HSE06 predicts that a substitutional Si impurity at the Sb site (Si(Sb)) in Al4PSb3 [P-43m, No. 215] (sublattice concentration 1/12) has a computed largest spacing between adjacent energy levels near the Fermi level of 1.009 eV, a computed HOMO-LUMO energy gap ΔEHL of 0.000 eV, a net μ_spin per cell of 1 μ_B and a maximum site-projected spin moment of 0.092 μ_B. PBEsol gives a substitutional N impurity at the O site (N(O)) in Na3O3Sb [I-43m, No. 217] (sublattice concentration 1/12) (remark: doubtful) a maximum site-projected spin moment of 0.387 μ_B. PBE predicts that Co4IrPtNi2Si8 [Cm] has a cell volume per atom of 13 Å3/atom. AM05 predicts that Ba3O12Sn4Sr [Pmm2, No. 25] has a me* of 0.27 m_0.